First-principles data

r2SCAN gives the (0001) surface of trigonal Ni₂Be₂P (P3m1, #156) (no spin) a surface energy of 1.7 J/m2.
r2SCAN predicts that the (100) surface of Ti3SnO8 (Pm) has a surface energy of 0.7 J/m2.
r²SCAN+rVV10 predicts that the (101) surface of tetragonal Ag₆SiO₄(SO₄) (I4₁/amd, #141) has a surface energy of 0.7 J/m2.
r2SCAN predicts that the (101̄2) surface of hexagonal TiTa₄N₆ (P6₃22, #182) has a surface energy of 2.3 J/m2.
r²SCAN+rVV10 predicts that the (101̄) surface of monoclinic silver dicyanamide (AgC₂N₃) (P2₁/m, #11) has a surface energy of 0.2 J/m2.
r²SCAN+U predicts that the (121) surface of orthorhombic holmium chromite (HoCrO₃) (Pnma, #62) has a surface energy of 1.8 J/m2.
r2SCAN predicts that the (102) surface of tetragonal ordered Hf₀.₅Zr₀.₅Cu (P4mm, #99) has a surface energy of 1.9 J/m2.
r²SCAN+rVV10 gives the (2-1-13) surface of InNbBr6 (P312) a surface energy of 0.2 J/m2.
r²SCAN+rVV10 gives the (111) surface of orthorhombic SiPF₇ (Pmn2₁, #31) a surface energy of 0.1 J/m2.
r²SCAN+rVV10 predicts that the (101̄4) surface of rhombohedral ordered GeTe₀.₈Se₀.₂ (R3m, #160) has a surface energy of 0.5 J/m2.
r2SCAN predicts that the (311) surface of cubic calcium indate (CaIn₂O₄) (Fd3̄m, #227) has a surface energy of 1.3 J/m2.
r²SCAN+rVV10 predicts that the (010) surface of BaPt3Zn2 (Cmmm) has a surface energy of 1.3 J/m2.